Calculations on Sc3SiTe2 (C2/m) with r2SCAN+rVV10 yield a volume of 23.6 Å³/atom.
Calculations on NbVCo (Amm2) with r2SCAN meta-GGA yield a volume of 13.9 Å³/atom.
Calculations on Sc2Fe (I4/mmm) with r2SCAN meta-GGA yield a density of 4.34 g/cm³, an energy above competing phases of 110 meV/atom, a cohesive energy of 4.21 eV/atom and a states at Fermi level of 0.28 per eV per atom.
Calculations on chalcopyrite AgGaS2 (I-42d) with r2SCAN+rVV10 yield a density of 4.73 g/cm³, an energy above competing phases of -61 meV/atom and a cohesive energy of 3.71 eV/atom. In experiments on it, the density is 4.72 g/cm³ (chalcopyrite, X-ray).